DFT results

Sc/F co-substituted polar orthorhombic ZrO2, Sc at 12.5% of the cation sublattice and F at 6.25% of the anion sublattice (stress-free, one quasi-random Zr28Sc4O60F4 cell, single domain, axis 1 the long one and 3 along the polarization as counted from fluorite) was studied in r2SCAN meta-GGA (remark: not checked against measurements), where its elastic constant C44 equals 81 GPa, its elastic constant C55 equals 80 GPa and its elastic constant C66 equals 112 GPa.
The Br_C defect in diamond (carbon) (with the pure elements as reservoirs) was studied in r2SCAN with HSE06 band edges (remark: not converged with the cell's size; not checked against measurements), where its formation energy with Fermi level in mid gap equals 18.40 eV and its most stable charge with Fermi level in mid gap equals 1 e.
H at the Ru(0001)/N-terminated WC-type TaN(0001) coincidence interface (most stable interstitial site, one solute atom per 1.01 nm², matched at 16:13 surface cells, rotated by 13.9°, TaN strained by 2.2% and 2.2%) was studied in r2SCAN meta-GGA (remark: not checked against measurements; an idealized interface, with no sites tried inside the TaN), where its segregation energy from an interstitial site in bulk Ru (negative if bound) equals 0.03 eV.
Within transition-state theory on ωB97M-V//PBE0-D3(BJ), the gas-phase reaction CrCp2 + HF → CrCpF + CpH (remark: not checked against measurements; unsure, as CCSD(T) disagrees; a ground state's spin is unsure; the products need a change of spin; the barrier from the reactants' complex may be much higher) is found to have a log10 of the rate per molecule in s⁻¹ under 100 Pa of the co-reactant (200 °C) of -8.2, a log10 of the rate per molecule in s⁻¹ under 100 Pa of the co-reactant (300 °C) of -6.2 and a log10 of the rate per molecule in s⁻¹ under 100 Pa of the co-reactant (400 °C) of -4.8.
Within rev-vdW-DF2, substitutional Mo on the Te site in freestanding 2H-MoTe2 monolayer (remark: not checked against measurements) is found to have a formation energy when neutral (from bcc Mo and solid Te) of 3.94 eV, a formation energy when neutral (Mo-rich) of 3.68 eV and a formation energy when neutral (Te-rich) of 4.47 eV.
Within B2GP-PLYP-D3(BJ)//ωB97X-D3(BJ), dissociative electron attachment to gas-phase MoF2 yielding F⁻ and MoF (remark: not checked against measurements) is found to have a thermochemical threshold energy at 0 K of 1.92 eV.
rock-salt HfC in Fm-3m (r2SCAN structure) was studied in DFT (PBEsol), where its mean Fermi velocity equals 6.98 ×10⁵ m/s.
a two-atom system of uncharged Ge and I in free space (lowest electronic state found, spin-unrestricted) was studied in scalar-relativistic PBE0 (remark: unlike r2SCAN's), where its net number of unpaired spins (0.7 Å apart) equals 1.